Computed values

crystal, space group, theory, refractive index along c* at a wavelength of 589 nm, refractive index nb at 589 nm, na(589 nm)
KGeH3, P21/m, r2SCAN shifted to the HSE06 gap, 2.00, 2.04, 2.06